DFT results

crystal & case & functional & remark & result \\
\hline
bare amorphous Al2O3 substrate & reaction HfCl4 → HfCl3* + Cl*, surface cell area 1.11 nm², p = 10 Pa & transition-state theory on ωB97M-V//r²SCAN+rVV10 & r2SCAN+rVV10 missed its lab check on sticking probabilities; one patch of a glass that a learned potential made; the product can fall back, so it assumes a further step that takes 1 s & log10 of the net turnover frequency in s⁻¹ at 150 °C, neglecting competing reactions 2.2; log10 of the net turnover frequency in s⁻¹ at 250 °C, neglecting competing reactions 1.8; log10 of the net turnover frequency in s⁻¹ at 350 °C, neglecting competing reactions 1.6; log10 of the net turnover frequency in s⁻¹ at 450 °C, neglecting competing reactions 1.4 \\
clean Cu(111) & reaction Ru(tmm)(CO)3 → Ru(tmm)(CO)2* + CO* (Ru(tmm)(CO)3 = tricarbonyl(trimethylenemethane)ruthenium) at a full inhibitor layer of 2,2,6,6-tetramethyl-3,5-heptanedione (enol) (bound by Hthd → C11H19O2* + ½ H2; 1.3 per nm²), less one molecule per cell,, surface cell area 1.48 nm², p = 10 Pa & transition-state theory on r²SCAN+rVV10 & not checked against measurements; an unconfirmed saddle; the inhibitors move aside, over an unknown barrier; the product can fall back, so it assumes a further step that takes 1 s; with estimated vibrations & log10 of the net turnover frequency in s⁻¹ at 150 °C, neglecting competing reactions 4.2; log10 of the net turnover frequency in s⁻¹ at 250 °C, neglecting competing reactions 3.3; log10 of the net turnover frequency in s⁻¹ at 350 °C, neglecting competing reactions 0.8 \\
clean Ru(0001) & reaction [C4H9S]* + AlCl3 → Cl* + [C4H9S]AlCl2 at a full inhibitor layer of butanethiol (bound by BuSH → C4H9S* + ½ H2; 5.7 per nm²), surface cell area 1.57 nm², p = 10 Pa & transition-state theory on r²SCAN+rVV10 & not checked against measurements; from a constrained structure, not a true saddle; the separated products may be too high; the top may be a constrained point on the way into the layer; with estimated vibrations & log10 of the net turnover frequency in s⁻¹ at 150 °C, neglecting competing reactions -16.7; log10 of the net turnover frequency in s⁻¹ at 250 °C, neglecting competing reactions -13.4; log10 of the net turnover frequency in s⁻¹ at 350 °C, neglecting competing reactions -11.2 \\
clean W(110) & reaction HfCp(NMe2)3 → Hf(C5H5)(NMe2)2* + NMe2* (HfCp(NMe2)3 = (cyclopentadienyl)tris(dimethylamido)hafnium) at a full inhibitor layer of butyl(dimethylamino)dimethylsilane (bound by SiMe2(nBu)(NMe2) → SiC8H20N* + ½ H2; 2.0 per nm²), less one molecule per cell,, surface cell area 1.48 nm², p = 10 Pa & transition-state theory on r²SCAN+rVV10 & not checked against measurements; from a constrained structure, not a true saddle; other bonds change too; the top may be a constrained point on the way into the layer; with estimated vibrations & log10 of the net turnover frequency in s⁻¹ at 150 °C, neglecting competing reactions -2.9; log10 of the net turnover frequency in s⁻¹ at 250 °C, neglecting competing reactions -3.7; log10 of the net turnover frequency in s⁻¹ at 350 °C, neglecting competing reactions -4.2 \\
Si0.5Ge0.5(100), with OH on each dimer's Si and H on its Ge, on alternate sides of the row & reaction Ge-H* + BuSH → Ge-SBu* + H2 (BuSH = butanethiol), surface cell area 1.22 nm², p = 10 Pa & transition-state theory on optB88-vdW//r²SCAN+rVV10 & r2SCAN+rVV10 missed its lab check on sticking probabilities; one random arrangement of the alloy; with estimated vibrations & log10 of the net turnover frequency in s⁻¹ at 150 °C, neglecting competing reactions -10.0; log10 of the net turnover frequency in s⁻¹ at 250 °C, neglecting competing reactions -8.3; log10 of the net turnover frequency in s⁻¹ at 350 °C, neglecting competing reactions -7.1; log10 of the net turnover frequency in s⁻¹ at 450 °C, neglecting competing reactions -6.2 \\
a-Si3N4 with 4.3 NH2/nm² and 4.3 NH/nm² & reaction N-[C3H7Cl2Si]* + HfCl4 → N-HfCl3* + [C3H7Cl2Si]Cl at a full inhibitor layer of trichloro(propyl)silane (bound by Si(nPr)Cl3 + H* → SiC3H7Cl2* + HCl; 2.6 per nm²), surface cell area 1.16 nm², p = 10 Pa & transition-state theory on rev-vdW-DF2//r²SCAN+rVV10 & not checked against measurements; a higher saddle may lie on the way; its edge-sharing tetrahedra may be unusually reactive; one patch of a glass that a learned potential made; the slab has a lower form; with estimated vibrations & log10 of the net turnover frequency in s⁻¹ at 150 °C, neglecting competing reactions -31.3; log10 of the net turnover frequency in s⁻¹ at 250 °C, neglecting competing reactions -25.7; log10 of the net turnover frequency in s⁻¹ at 350 °C, neglecting competing reactions -21.8 \\
amorphous HfO2 with 6.7×10¹⁴ OH/cm² & reaction CH3O3S* + H* → MeSO3H at a full inhibitor layer of methanesulfonic acid (bound by MeSO3H + OH* → CH3SO3* + H2O; 4.2 per nm²), in-plane cell area 1.19 nm² & transition-state theory on r²SCAN+rVV10 & this method missed its lab check on layers' densities and losses; a higher saddle may lie on the way; one patch of a glass that a learned potential made; the loss may only thin the layer & log10 of the net turnover frequency in s⁻¹ at 150 °C, neglecting competing reactions -8.7; log10 of the net turnover frequency in s⁻¹ at 250 °C, neglecting competing reactions -3.5; log10 of the net turnover frequency in s⁻¹ at 350 °C, neglecting competing reactions 0.1; log10 of the net turnover frequency in s⁻¹ at 450 °C, neglecting competing reactions 2.6 \\
hydroxylated ZrO2(-111) in the monoclinic phase, with 4.5 bridging OH/nm² & reaction [C6H6N]* + Ru(tmm)(CO)3 → [C6H6N]Ru(tmm)(CO)2* + CO (Ru(tmm)(CO)3 = tricarbonyl(trimethylenemethane)ruthenium) at a full inhibitor layer of aniline (bound by aniline + OH* → C6H6N* + H2O; 2.3 per nm²), surface cell area 1.33 nm², p = 10 Pa & transition-state theory on r²SCAN+rVV10 & not checked against measurements; an unconfirmed saddle; the separated products may be too high; with estimated vibrations & log10 of the net turnover frequency in s⁻¹ at 150 °C, neglecting competing reactions -14.7; log10 of the net turnover frequency in s⁻¹ at 250 °C, neglecting competing reactions -12.0; log10 of the net turnover frequency in s⁻¹ at 350 °C, neglecting competing reactions -10.1 \\
bare Mo(110) & reaction C5H14NSi* + H2 → SiMe3(NMe2) + H* at a full inhibitor layer of (dimethylamino)trimethylsilane (bound by SiMe3(NMe2) → SiC5H14N* + ½ H2; 2.0 per nm²), 1.54 nm² cell, gas at 10 Pa & transition-state theory on optB88-vdW//r²SCAN+rVV10 & r2SCAN+rVV10 missed its lab check on layers' densities and losses; the loss may only thin the layer & log10 of the net turnover frequency in s⁻¹ at 150 °C, neglecting competing reactions -0.5; log10 of the net turnover frequency in s⁻¹ at 250 °C, neglecting competing reactions 1.2; log10 of the net turnover frequency in s⁻¹ at 350 °C, neglecting competing reactions 1.4; log10 of the net turnover frequency in s⁻¹ at 450 °C, neglecting competing reactions 1.6 \\
Cu2O(100) with 5.6 bridging OH per nm² (a model of copper's native oxide) & reaction Ru(chd)(CO)3 → C9H7O3Ru* + H* (by C-H scission; Ru(chd)(CO)3 = tricarbonyl(1,3-cyclohexadiene)ruthenium), 1.43 nm² cell, gas at 10 Pa & transition-state theory on optB88-vdW//r²SCAN+rVV10 & r2SCAN+rVV10 missed its lab check on sticking probabilities; a by-product's leaving isn't counted; a lower path may exist; the product can fall back, so it assumes a further step that takes 1 s; with estimated vibrations & log10 of the net turnover frequency in s⁻¹ at 150 °C, neglecting competing reactions -15.9; log10 of the net turnover frequency in s⁻¹ at 250 °C, neglecting competing reactions -13.3; log10 of the net turnover frequency in s⁻¹ at 350 °C, neglecting competing reactions -13.1; log10 of the net turnover frequency in s⁻¹ at 450 °C, neglecting competing reactions -13.3 \\
amorphous SiO2 with 4.1×10¹⁴ OH/cm² & reaction MoOF4 → MoOF3* + F* at a full inhibitor layer of acetic acid (bound by AcOH + OH* → C2H3O2* + H2O; 3.4 per nm²), surface cell area 1.45 nm², p = 10 Pa & transition-state theory on ωB97M-V//r²SCAN+rVV10 & not checked against measurements; one patch of a glass that a learned potential made; the product can fall back, so it assumes a further step that takes 1 s; the slab has a lower form; with estimated vibrations & log10 of the net turnover frequency in s⁻¹ at 250 °C, neglecting competing reactions -17.7; log10 of the net turnover frequency in s⁻¹ at 400 °C, neglecting competing reactions -16.8; log10 of the net turnover frequency in s⁻¹ at 550 °C, neglecting competing reactions -16.3 \\
pristine TiN(100) & reaction Mo(PhEt)2 → Mo(PhEt)* + PhEt* (Mo(PhEt)2 = bis(ethylbenzene)molybdenum) at a full inhibitor layer of butylphosphonic acid (bound by BuPO3H2 → PC4H10O3* + ½ H2; 5.6 per nm²), surface cell area 1.78 nm², p = 10 Pa & transition-state theory on optB88-vdW//r²SCAN+rVV10 & not checked against measurements; a surface atom is drawn up, over an unknown barrier; from a constrained structure, not a true saddle; its electronic state is in doubt; the final products' energy is unknown; the inhibitors move aside, over an unknown barrier; with estimated vibrations & log10 of the net turnover frequency in s⁻¹ at 150 °C, neglecting competing reactions -123.8; log10 of the net turnover frequency in s⁻¹ at 250 °C, neglecting competing reactions -100.5; log10 of the net turnover frequency in s⁻¹ at 350 °C, neglecting competing reactions -84.6 \\
amorphous Ta2O5 with 4.7×10¹⁴ OH/cm² & reaction O-H* + MoCl5 → O-MoCl4* + HCl at a full inhibitor layer of acetic acid (bound by AcOH + OH* → C2H3O2* + H2O; 3.9 per nm²), less one molecule per cell,, surface cell area 1.27 nm², p = 10 Pa & transition-state theory on HSE06-D3(BJ)//r²SCAN+rVV10 & not checked against measurements; one patch of a glass that a learned potential made; the slab has a lower form; with estimated vibrations & log10 of the net turnover frequency in s⁻¹ at 250 °C, neglecting competing reactions 3.8; log10 of the net turnover frequency in s⁻¹ at 400 °C, neglecting competing reactions 4.1; log10 of the net turnover frequency in s⁻¹ at 550 °C, neglecting competing reactions 4.0 \\
amorphous WO3, OH coverage 4.1 nm⁻² (native WOx model) & reaction Ru(tmm)(CO)3 → Ru(tmm)(CO)2* + CO (Ru(tmm)(CO)3 = tricarbonyl(trimethylenemethane)ruthenium) at a full inhibitor layer of (dimethylamino)trimethylsilane (bound by SiMe3(NMe2) + H* → SiC3H9* + C2H7N; 2.7 per nm²), less one molecule per cell,, surface cell area 1.46 nm², p = 10 Pa & transition-state theory on optB88-vdW//r²SCAN+rVV10 & not checked against measurements; an unconfirmed saddle; one patch of a glass that a learned potential made; with estimated vibrations & log10 of the net turnover frequency in s⁻¹ at 150 °C, neglecting competing reactions -8.8; log10 of the net turnover frequency in s⁻¹ at 250 °C, neglecting competing reactions -7.1; log10 of the net turnover frequency in s⁻¹ at 350 °C, neglecting competing reactions -5.9 \\
a-Si2N2O (NH2: 1.7 nm⁻², OH: 3.4 nm⁻², NH: 3.4 nm⁻²) & reaction O-H* + HfCp(NMe2)3 → O-Hf(C5H5)(NMe2)2* + HNMe2 (HfCp(NMe2)3 = (cyclopentadienyl)tris(dimethylamido)hafnium), surface cell area 1.18 nm², p = 10 Pa & transition-state theory on rev-vdW-DF2//r²SCAN+rVV10 & this method missed its lab check on sticking probabilities; its edge-sharing tetrahedra may be unusually reactive; one patch of a glass that a learned potential made; the slab has a lower form & log10 of the net turnover frequency in s⁻¹ at 150 °C, neglecting competing reactions 4.1; log10 of the net turnover frequency in s⁻¹ at 250 °C, neglecting competing reactions 3.9; log10 of the net turnover frequency in s⁻¹ at 350 °C, neglecting competing reactions 3.1; log10 of the net turnover frequency in s⁻¹ at 450 °C, neglecting competing reactions 2.3 \\
disordered RuO2 layer on Ru(0001), with 3.8 OH per nm² (a model of ruthenium's native oxide) & reaction Ru(tmm)(CO)3 → Ru(tmm)(CO)2* + CO (Ru(tmm)(CO)3 = tricarbonyl(trimethylenemethane)ruthenium) at a full inhibitor layer of bis(dimethylamino)dimethylsilane (bound by SiMe2(NMe2)2 + H* → SiC4H12N* + C2H7N; 1.9 per nm²), surface cell area 1.57 nm², p = 10 Pa & transition-state theory on rev-vdW-DF2//r²SCAN+rVV10 & not checked against measurements; a spectator ligand has slipped on or left its metal; from a constrained structure, not a true saddle; its electronic state is in doubt; one patch of a glass that a learned potential made; the constraint may raise the top; the true top may be higher; with estimated vibrations & log10 of the net turnover frequency in s⁻¹ at 150 °C, neglecting competing reactions -31.3; log10 of the net turnover frequency in s⁻¹ at 250 °C, neglecting competing reactions -25.6; log10 of the net turnover frequency in s⁻¹ at 350 °C, neglecting competing reactions -21.6 \\